At the optB88-vdW level, rhombohedral AgInPI (R3m, #160) shows a density of states within about 0.2 eV of the Fermi energy of 0.302 states/eV per atom and an average Fermi velocity of 5.077 10⁵ m/s. At the PBE level, monoclinic WP2 (+1% uniaxial strain along [001]) shows a density of states within about 0.2 eV of the Fermi energy of 0.288 states/eV per atom, an elastic strain energy of 1.323 meV per atom and an axial stress under uniaxial loading (tensile positive) of 2.873 GPa. At the PBEsol level, InSn (Cmme) (at 1.5 GPa) shows a density of states within about 0.2 eV of the Fermi energy of 0.468 states/eV per atom and an average Fermi velocity of 10.41 10⁵ m/s. At the r2SCAN+rVV10 level, L12 MnNi3 (Pm-3m) shows a density of states within about 0.2 eV of the Fermi energy of 0.475 states/eV per atom, a spin polarization near E_F of -31.72 % and a largest on-site spin moment of 3.599 Bohr magnetons. In the lab, it shows an ordered moment of 3.18 μB (for Mn, ordered alloy, average Mn moment). At the PW91 level, hexagonal MoTiSi2 (P-6m2, #187) shows a density of states within about 0.2 eV of the Fermi energy of 0.500 states/eV per atom and an average Fermi velocity of 3.815 10⁵ m/s. According to r2SCAN, CrNbN2 (R-3m) (at 5 GPa) (remark: doubtful: it relaxed to a cell whose proportions differ from the given one's by over 8%) has a density of states within about 0.2 eV of the Fermi energy of 0.491 states/eV per atom, an average Fermi velocity of 4.321 10⁵ m/s, a spin polarization near E_F of 36.88 % and a largest on-site spin moment of 2.688 Bohr magnetons. According to PBE, fcc Au (+1.6% biaxial strain in the (001) plane) has a density of states within about 0.2 eV of the Fermi energy of 0.283 states/eV per atom and an average Fermi velocity of 13.49 10⁵ m/s. At the PBEsol level, orthorhombic PdNiGeSi (Pmn21, #31) shows a density of states within about 0.2 eV of the Fermi energy of 0.258 states/eV per atom. At the optB86b-vdW level, hexagonal La4TiCAs4 (P-6m2, #187) (remark: doubtful) shows a density of states within about 0.2 eV of the Fermi energy of 0.332 states/eV per atom. According to LDA, orthorhombic RuPdZn2 (Pmm2, #25) has a density of states within about 0.2 eV of the Fermi energy of 0.706 states/eV per atom, an average Fermi velocity of 3.692 10⁵ m/s, an arithmetic mean of the Voigt and Reuss shear moduli of 73.75 GPa, a Young's modulus E in the Hill approximation of 197.2 GPa, a Poisson's ratio from the Hill-averaged bulk and shear moduli of 0.337 and a longitudinal wave velocity of the polycrystalline aggregate of 5.343 km s⁻¹. According to LDA, orthorhombic HfZr2NbSi4 (Pmmm, #47) has a density of states within about 0.2 eV of the Fermi energy of 0.503 states/eV per atom. According to PBEsol, hexagonal Au2In (P63/mmc, #194) has a density of states within about 0.2 eV of the Fermi energy of 0.244 states/eV per atom. According to PBE, ZnGa2SiO6 (P4/mmm) has a density of states within about 0.2 eV of the Fermi energy of 0.311 states/eV per atom. According to PBEsol, La3Mg (Pm-3m) (remark: doubtful) has a density of states within about 0.2 eV of the Fermi energy of 1.255 states/eV per atom. According to SCAN, dhcp Pd (started as P63/mmc) has a density of states within about 0.2 eV of the Fermi energy of 2.048 states/eV per atom, an average Fermi velocity of 2.445 10⁵ m/s and a ΔE vs. FCC of 14.87 meV per atom. According to r2SCAN, potarite (PdHg) (P4/mmm, #123) has a density of states within about 0.2 eV of the Fermi energy of 0.260 states/eV per atom and an average Fermi velocity of 10.06 10⁵ m/s. At the LDA level, hexagonal BiTaP2Cl2 (P-6m2, #187) shows a density of states within about 0.2 eV of the Fermi energy of 0.581 states/eV per atom. At the WC level, orthorhombic ordered Hf0.5Ti0.5Si2 (F222, #22) (+2% uniaxial strain along [001]) shows a density of states within about 0.2 eV of the Fermi energy of 0.360 states/eV per atom. At the PBE level, Fe4CoNi (Pm) (+2.25% shear strain between [100] and [010]) shows a density of states within about 0.2 eV of the Fermi energy of 0.886 states/eV per atom, a spin polarization near E_F of -41.00 % and a largest on-site spin moment of 2.547 Bohr magnetons. According to r2SCAN, rhombohedral RuPt (R-3m, #166) (+1% biaxial strain in the (0001) plane, other dimensions held) has a density of states within about 0.2 eV of the Fermi energy of 1.379 states/eV per atom, an average Fermi velocity of 4.477 10⁵ m/s, an elastic strain energy of 6.113 meV per atom and an average in-plane stress (tensile positive) of 6.873 GPa. According to PBE, B2 NiGa (Pm-3m) has a density of states within about 0.2 eV of the Fermi energy of 0.450 states/eV per atom, an arithmetic mean of the Voigt and Reuss shear moduli of 41.32 GPa, a Young's modulus E in the Hill approximation of 113.6 GPa, a C11 of 171.2 GPa, a C12 of 141.7 GPa and a C44 of 79.70 GPa. At the revTPSS level, Hf5C2N3 (I4/mmm) shows a density of states within about 0.2 eV of the Fermi energy of 0.229 states/eV per atom. According to PBE, rhombohedral Sc4IrPtGa2 (R-3m, #166) (+1.6% biaxial strain in the (0001) plane) has a density of states within about 0.2 eV of the Fermi energy of 0.491 states/eV per atom. At the PBEsol level, monoclinic BaNi2As2 (C2/m, #12) (+1.2% biaxial strain in the (001) plane) shows a density of states within about 0.2 eV of the Fermi energy of 0.718 states/eV per atom, an elastic strain energy of 2.207 meV per atom and an average in-plane stress (tensile positive) of 1.496 GPa. According to PBEsol, tetragonal NbSiC2 (P-4m2, #115) has a density of states within about 0.2 eV of the Fermi energy of 0.637 states/eV per atom and an average Fermi velocity of 3.551 10⁵ m/s. According to WC, cubic IrSi2 (Fm-3m, #225) (+2.4% uniaxial strain along [001], other dimensions held) has a density of states within about 0.2 eV of the Fermi energy of 0.356 states/eV per atom and an average Fermi velocity of 7.784 10⁵ m/s. At the r2SCAN level, WRuIrCo (Pmmm) (+0.75% uniaxial strain along [100]) shows a density of states within about 0.2 eV of the Fermi energy of 0.486 states/eV per atom and an average Fermi velocity of 4.978 10⁵ m/s. At the PBEsol level, CoNi2TiAl4 (Pmmm) shows a density of states within about 0.2 eV of the Fermi energy of 0.670 states/eV per atom. At the LDA level, a freestanding sheet of NiCoSeTe (remark: doubtful: it relaxed to a cell whose proportions differ from the given one's by over 8%) shows a density of states within about 0.2 eV of the Fermi energy of 1.104 states/eV per atom and a largest on-site spin moment of 0.000 Bohr magnetons. At the PBE+D3(BJ) level, trigonal AlBNP (P3m1, #156) (on the lattice of GaBNP) shows a density of states within about 0.2 eV of the Fermi energy of 0.212 states/eV per atom. At the SCAN level, tetragonal TiMoRh3Co3 (P4mm, #99) (+0.8% biaxial strain in the (001) plane) shows a density of states within about 0.2 eV of the Fermi energy of 0.630 states/eV per atom. At the WC level, LiAu (Pm-3m) (on the lattice of LiHg) shows a density of states within about 0.2 eV of the Fermi energy of 0.223 states/eV per atom and an average Fermi velocity of 10.87 10⁵ m/s.